Simulation summary

Formula  System  Method  Proportion of the vibrational mode's kinetic energy localised on the beryllium of the defect  Fraction of the mode's kinetic energy on one N atom 1.67 Å from the defect Be atom  Mode KE fraction on one nearby N  Fraction of the mode's kinetic energy on one N atom 1.71 Å from the defect Be atom  Fraction of the mode's kinetic energy on one N atom 1.70 Å from the defect Be atom  Angle of the mode eigenvector to the crystallographic c axis at the defect's beryllium atom [deg]
hexagonal GaN  Sc_{Ga}–Be_{Ga} center, charge 0, Cs symmetry, local vibrational mode: the 5th highest of 5, in a phonon gap  r2SCAN  0.43  0.24  0.06  0.04  0.04  42